First-principles data

Within r²SCAN, orthorhombic MgZn4SeTe4 (Imm2) is found to have a hole effective mass mh* harmonically averaged over directions of 0.305 m_e. Within vdW-DF3-opt1, PbGaAlS4 (P4/nbm) is found to have a hole effective mass mh* harmonically averaged over directions of 0.426 m_e. Sr5MgSeS5 (Cm) was studied in r²SCAN, where its hole effective mass mh* harmonically averaged over directions equals 0.559 m_e, its ω_max(Γ) of the simulation cell equals 254.4 1/cm and its ΔE_mix vs. C2/m Sr5MgS6 and C2/m Sr5MgSe6 equals 3.654 meV per atom. Within N12, Ga2SSe2 (I41md) is found to have a hole effective mass mh* harmonically averaged over directions of 0.446 m_e.